Calculated properties

reduced-density amorphous InGaZnO4 (ρ = 4.75 g cm⁻³), Ga atom (bonded to 4 O at 1.82 to 1.87 Å) (the higher in coupling of 2 such), quenched structure 5, no defects by HSE06 on r2SCAN geometries (remark: such values missed their lab check; a learned potential made the glass) → ⁷¹Ga QCC (C_Q) -5.3 MHz